First-principles data

At the PBEsol on r2SCAN geometries level, an extra Al atom in amorphous Zn2SiO4 (charge +1, mean over cells) (remark: not checked against measurements; a learned potential made the glass) shows an overall barrier to travel 10 Å from the most stable position of 3.52 eV. At the r2SCAN molecular dynamics level, a struck O lattice atom in alumina (Al₂O₃) (corundum, PKA CN = 4 (Al), N = 190 atoms, T = 0 K, impulse ~3° off [0001] and 49° off a PKA→ligand vector, impact parameter b = 0.3 Å for the O atom 4.3 Å ahead, one MD run with E_PKA = 35.7 eV) shows a number of Al lattice sites left unoccupied of 0.00, a number of O lattice sites left unoccupied of 1, a final N_int + N_off-site + N_antisite of 2, a number of atoms that replaced another atom of the same element of 0.00 and a final distance of the primary recoil atom from its original lattice site of 3.9 Å. According to r2SCAN ΔSCF, a Zn atom (neighbours O at 1.91, 1.92, 1.96 and 1.97 Å; nearest metal Ga at 2.83 Å) in low-density a-InGaZnO₄ model with ρ = 5.53 g·cm⁻³ (pristine structure from quench run 1) (remark: not checked against measurements; a learned potential made the glass) has a Zn 2p core-level shift (CLS) from the mean Zn binding energy in the pristine film of -0.28 eV. According to DD-PBE0 on HSE06 geometries, the F_{O}–V_{O} pair in baddeleyite-type hafnium oxide (charge 0, spin 1/2, on the O site with 4 Hf at a mean 2.20 Å and the O site with 3 Hf at a mean 2.08 Å, about C1 symmetry, nucleus: F with 3 Hf at 2.13 to 2.26 Å, part of the defect, 2.21 Å from the atom with the most spin) has a ¹⁹F isotropic hyperfine interaction A_iso of 31.2 MHz, a ¹⁹F dipolar hyperfine coupling T (A∥ = A_iso + 2T) of 21.9 MHz and a site spin magnetisation (Voronoi-cell integration) of 0.049 electrons.